With r2SCAN+rVV10, we obtain for a gain peak (mostly the Si-O stretch of O bonded to two Si) in the infrared difference spectrum (after less before, reacting groups only, field normal to the surface, 20 cm-1 line width) of the step O-H* + SiH3(NiPr2) → O-SiH3* + HNiPr2 on α-cristobalite SiO2(101) with 4.9 single silanols per nm² (1.6 nm² cell) (remark: such values missed their lab check in r2SCAN+rVV10; the product may have lower forms) an ω_harm of 1153 cm^-1.
Calculations on dissociation of cyclo[C(CH2CH3)(SiI3)CHCHCHCH]* into cyclo[C(CH2CH3)(SiI2)CHCHCHCH]* and I* on the Ni-terminated (100) slab of δ-Ni2Si (b < a < c) with harmonic transition-state theory on r2SCAN+rVV10//rev-vdW-DF2 (remark: the same calculation in rev-vdW-DF2 missed its lab check on barriers) yield a log10(k_f/s⁻¹) at 200 °C of 7.8, a log10(k_f/s⁻¹) at 300 °C of 8.5, a log10(k_f/s⁻¹) at 400 °C of 9.1, a log10 of the reverse reaction rate per site in s⁻¹ at unit coverages and 300 °C of -16.2 and a log10 of the fraction of gas-phase collisions with the surface that lead to reaction at 300 °C of 0.0.
Calculations on gaseous LuCl2 (name: lutetium dichloride) with r2SCAN-D4//ωB97X-D3(BJ) (remark: not checked against measurements) yield an IE_v of 7.15 eV, an adiabatic ionization energy of 6.96 eV, a vertical first electron affinity of 1.38 eV, an electron affinity E(optimized neutral) − E(optimized anion) of 1.46 eV and a vertical detachment energy of the anion of 1.66 eV.
Calculations on the coincidence interface of Cu(111) with two sheets of 2H-MoS2 (19:12 lattice match, 6.6° rotation, strains of -0.2% and -0.2% in MoS2) with RPBE+D4 (remark: not checked against measurements; an idealized interface) yield a cleavage energy within the Cu, with the interfacial Cu layer remaining attached of 4.47 J/m².
With r2SCAN+rVV10, we obtain for zinc- and zirconium-codoped wurtzite Al0.75Sc0.25N, with 2.08% and 2.08% of cation sites occupied, respectively (zero pressure, one Al34Sc12ZrZnN48 SQS, single-domain state) (remark: not checked against measurements) a stress-form piezoelectric constant (e33) of 2.23 C/m², a stress-form piezoelectric constant (e31) of -0.70 C/m², a stress-form piezoelectric constant (e15) of -0.29 C/m² and an effective piezoelectric stress coefficient e31,f of a clamped film of -1.88 C/m².
Calculations on Yb-doped zinc-blende AlN (8.33% of cations replaced) (fully relaxed, single Al44Yb4N48 SQS) with HSE06 on r2SCAN+rVV10 geometries (remark: not checked against measurements; 4f levels left out) yield a VBO vs. wurtzite phase, anion-site alignment of -0.13 eV and a conduction band edge position relative to the wurtzite conduction band edge, aligned at the anions of -0.95 eV.
Calculations on magnesium- and titanium-codoped wurtzite GaN, with 4.17% and 4.17% of cation sites occupied, respectively (fully relaxed, single Ga44Mg2Ti2N48 SQS) with GGA-PBEsol (remark: the same calculation in HSE06 missed its lab check) yield a theoretical E_gap (counting any defect levels) of 2.00 eV.
Calculations on OH⁻ attack on a Si(OH)2F-OSi(OH)3 cluster representing SiO2 with Si–O bond rupture in aqueous medium (2 additional explicit H₂O, etchant at 1 mol L⁻¹, associative reaction path) with ωB97M-V/SMD//B3LYP-D4 (remark: this method missed its lab check) yield an electronic part (gas phase) of the Gibbs activation barrier at 25 °C of 55.6 kJ mol⁻¹, a solvation contribution to the Gibbs free energy of activation (implicit solvent, 25 °C) of -9.9 kJ mol⁻¹, a contribution of the zero-point energy change to the free energy of activation at 25 °C of -4.7 kJ mol⁻¹, a thermal enthalpy contribution to ΔG‡ at 25 °C of -1.0 kJ mol⁻¹ and an entropic contribution (−TΔS‡) to the Gibbs free energy of activation at 25 °C of 2.1 kJ mol⁻¹.
With HSE06, we obtain for the Ti_i defect in diamond cubic Si (charge +1, spin 3/2, about Td symmetry, nucleus: Si with 4 Si at 2.35 to 2.36 Å, 5.95 Å from the atom with the most spin, mean of 12 alike) (remark: the isotropic part lacks core polarization) an isotropic HFCC of ²⁹Si of -2.35 MHz and an axial spin-dipolar term b of the ²⁹Si A-tensor (A∥ = a_iso + 2b) of -0.17 MHz.
Calculations on the gas-phase dissociative electron attachment e⁻ + ZrCl2(NH2)2 → ZrCl(NH2)2 + Cl⁻ with ωB97M-V//ωB97X-D3(BJ) (remark: not checked against measurements) yield a thermochemical threshold E_th(0 K) of 1.51 eV.
Calculations on ZrO2:Al (Pca2₁, 6.25% cation-site substitution, 1.56% of O sites vacant for charge balance) ((001) film, ε_xx = ε_yy = +1%, single SQS cell (Zr30Al2O63), lowest unconstrained switching pathway found, 32 f.u. switched) with HSE06 on r2SCAN+rVV10 geometries (remark: not checked against measurements; the path passes a structure below both polar states) yield a ferroelectric switching barrier of 10.1 meV per formula unit.
Calculations on O on N's site next to a vacancy of N in wurtzite AlN (P63mc) (charge -1, spin 1/2, about Cs symmetry, nucleus: Al with 4 N at 1.88 to 1.91 Å, 3.44 Å from the atom with the most spin, mean of 2 alike) with DD-PBE0 on HSE06 geometries (remark: the sign means little, as η is near 1) yield a ²⁷Al C_Q of -2.81 MHz.
With HSE06, we obtain for O_i in the W(110)/a-HfO2/W(110) stack with 6.2 excess O per nm² (in the electrode, 3.4 Å from interface 1, 8.8×10¹³ cm⁻²) (remark: one site in one model; includes a wider rearrangement of the stack; only its sign was checked against measurements) an electron injection barrier shift (positive = EWF increase) of -0.04 eV.
With transition-state theory with Eckart tunneling on PW6B95-D3(BJ)//ωB97X-D3(BJ), we obtain for the gas-phase protolysis Ru(dmpd)2 + HCOOH → Ru(HCOO)(dmpd) + Hdmpd (Hdmpd: 2,4-dimethyl-1,3-pentadiene, dmpd: 2,4-dimethylpentadienyl) (remark: the same calculation in ωB97M-V missed its lab check on rates; part of the path wasn't followed, so the barrier may be higher) a log₁₀ of the rate coefficient in cm³ molecule⁻¹ s⁻¹ at 100 °C in the high-pressure limit of -21.2, a log₁₀ of the rate coefficient in cm³ molecule⁻¹ s⁻¹ at 200 °C in the high-pressure limit of -19.9, a log₁₀ of the rate coefficient in cm³ molecule⁻¹ s⁻¹ at 300 °C in the high-pressure limit of -19.0 and a log₁₀ of the rate coefficient in cm³ molecule⁻¹ s⁻¹ at 400 °C in the high-pressure limit of -18.4.
Calculations on hydrolytic Si–N scission mediated by aqueous NH3 in a Si(NHSiH3)3-NH2 cluster representing silicon nitride (3 additional explicit H₂O, etchant at 1 mol L⁻¹, associative reaction path) with LC-ωPBE-D3(BJ)/SMD//B3LYP-D4 (remark: this method missed its lab check; the change with temperature is unreliable; ωB97M-V's Si-N barriers are far below those from measured etch rates) yield a log₁₀(k_TST/s⁻¹) per bond (80 °C, [etchant] = 1 M) of 1.7.
Calculations on [HfF(H2O)7]³⁺ in aqueous solution (DD-8 geometry, singlet) with B3LYP-D4/C-PCM with no outer waters yield a bond distance between Hf and F of 1.963 Å, a shortest Hf–OH2 bond length of 2.220 Å and a maximum Hf–O(water) bond length of 2.311 Å.
With RPBE//rev-vdW-DF2, we obtain for BH2OH* dissociation to BHOH* + H* at the (111) surface of molybdenum (remark: not checked against measurements) a ΔE of reaction with adsorbates at infinite separation of -0.26 eV.
With DD-PBE0, we obtain for H_i in a melt-quenched a-InGaZnO4 model, dT/dt = -270 K/ps during the quench (168-atom model no. 2, E_F = E_CBM, chemical potential from ½H2) (remark: a learned potential made the glass; the activation energy is too high, to judge by measurements) an E_f + E_m (lowest formation energy, long-range migration barrier), q = +1 of 0.71 eV.
With GGA-PBEsol, we obtain for the solute Mo on the (111) surface of Cu (Fm-3m) (unreconstructed, with the A step (close-packed, with a square microfacet), on the vicinal (557) surface with terraces 12.4 Å wide, one Mo per 7.6 Å of step, with Mo in place of a top-layer Cu atom at the step's foot) a μ(Mo) of 0.0 μB.
Calculations on the SiCl2CH3* → CH3* + SiCl2* reaction on silicon-terminated PtSi(011) (axes b < a < c) with r2SCAN+rVV10//rev-vdW-DF2 (remark: the same calculation in rev-vdW-DF2 missed its lab check) yield a reaction barrier measured from the adsorbed reactant of 1.41 eV.
With r2SCAN+rVV10, we obtain for the reaction MoO2Cl2 → MoO2Cl* + Cl* at a full inhibitor layer of pyridine (bound by pyridine → pyridine*; 2.5 per nm²), less one molecule per cell, on bare Ru(0001) (1.57 nm² cell) (remark: not checked against measurements) a reaction energy from the separated reactants to the adsorbed products of -4.22 eV.
Calculations on MgCu2-type Al2Lu (DFT-r2SCAN optimised crystal structure) with r2SCAN with spin–orbit coupling + Boltzmann transport with a constant mean free path (remark: not checked against measurements) yield an orbital magnetoresistance with the field perpendicular to the current (three-axis average, field × mean free path = 100 T nm) of 1.4 %, an orbital magnetoresistance with the field perpendicular to the current (three-axis average, field × mean free path = 1000 T nm) of 43 %, a longitudinal orbital MR ratio [ρ(B) − ρ(0)]/ρ(0) at Bℓ = 100 T nm, three-axis mean of 0.98 % and a longitudinal orbital MR ratio [ρ(B) − ρ(0)]/ρ(0) at Bℓ = 1000 T nm, three-axis mean of 24 %.
With LAK + Boltzmann transport with a constant mean free path, we obtain for Y5Si3C (P63/mcm) (DFT-r2SCAN optimised crystal structure) (remark: not checked against measurements) an orbital magnetoresistance with the field perpendicular to the current (three-axis average, field × mean free path = 100 T nm) of 2.7 %, an orbital magnetoresistance with the field perpendicular to the current (three-axis average, field × mean free path = 1000 T nm) of 65 %, a longitudinal orbital MR ratio [ρ(B) − ρ(0)]/ρ(0) at Bℓ = 100 T nm, three-axis mean of 1.4 % and a longitudinal orbital MR ratio [ρ(B) − ρ(0)]/ρ(0) at Bℓ = 1000 T nm, three-axis mean of 25 %.
Calculations on the process H2O + GeH(OH)2(GeH3) → H2 + Ge(OH)3(GeH3) in the aqueous phase (1 mol dm⁻³ in pure water, undissociated forms, no explicit solvent) with LC-ωPBE-D3(BJ)/SMD//B3LYP-D4 (remark: checked against only a few measurements) yield a ΔG_rxn at 25 °C of -21.9 kJ mol⁻¹.